{"formula": "W2P3", "sg": "C2/m", "case": "(100) surface, 10.4 Å film", "xc": "vdW-DF", "work function [eV]": 5.4}
{"formula": "perovskite YGaO₃", "sg": "#62", "case": "Cd substituting for Y, substituted fraction x = 1/8", "xc": "LAK", "net spin moment of the cell [μB]": 1, "largest spin moment on one atom [μB]": 0.279}